Calculated properties

1. tetragonal Se4 V1 Y1 in I41/a, no. 88: PET-OMAD-S (machine-learned potential) average volume per atom 24.1 A^3/atom
2. rhombohedral tetraaluminium tricarbide in R-3m, no. 166, Cu atom occupying an Al lattice site (Cu_Al) (site 2 of 2), on 1 of 16 sublattice sites: WC (remark: doubtful) M_tot per cell 0.349 μ_B, largest local magnetic moment (spin contribution) 0.062 μ_B